{"compound": "MnNbRhRu", "space_group": "F-43m", "method": "r²SCAN", "interband contribution to ε_2 at 3 eV": 32, "interband contribution to ε_2 at 5 eV": 11}
{"compound": "Cu5GeNi6", "space_group": "Immm", "method": "r²SCAN", "interband contribution to ε_2 at 3 eV": 11, "interband contribution to ε_2 at 5 eV": 6.2}
{"compound": "Al2Au3CuZr2", "space_group": "P3m1", "method": "r²SCAN", "interband contribution to ε_2 at 0.5 eV": 39, "interband contribution to ε_2 at 0.75 eV": 18, "interband contribution to ε_2 at 1 eV": 18, "interband contribution to ε_2 at 1.25 eV": 23, "interband contribution to ε_2 at 1.5 eV": 23, "interband contribution to ε_2 at 2 eV": 21}
{"compound": "InNTiY2", "space_group": "P4/mmm", "method": "r²SCAN", "interband contribution to ε_2 at 3 eV": 13, "interband contribution to ε_2 at 5 eV": 5.8}
{"compound": "Ag2Mg3Pt", "space_group": "P-3m1", "method": "r²SCAN", "interband contribution to ε_2 at 3 eV": 5.9, "interband contribution to ε_2 at 5 eV": 3.1}
{"compound": "BInScZr2", "space_group": "P4/mmm", "method": "r²SCAN", "interband contribution to ε_2 at 3 eV": 19, "interband contribution to ε_2 at 5 eV": 10}
{"compound": "Ir2RuV3", "space_group": "P4/mmm", "method": "r²SCAN", "interband contribution to ε_2 at 0.5 eV": 74, "interband contribution to ε_2 at 0.75 eV": 36, "interband contribution to ε_2 at 1 eV": 34, "interband contribution to ε_2 at 1.25 eV": 33, "interband contribution to ε_2 at 1.5 eV": 36, "interband contribution to ε_2 at 2 eV": 39}
{"compound": "Al4La2PdPt3", "space_group": "P-4m2", "method": "r²SCAN", "interband contribution to ε_2 at 3 eV": 6.0, "interband contribution to ε_2 at 5 eV": 7.5}